DFT results

[rigid-ion Morse (force field)] tetragonal GeO₂, Pnnm starting model: energy relative to the rutile structure = 0.000 meV/atom
[PBE+D3(BJ)] Na3HI2 (P4/mmm): theoretical smallest direct gap = 3.880 eV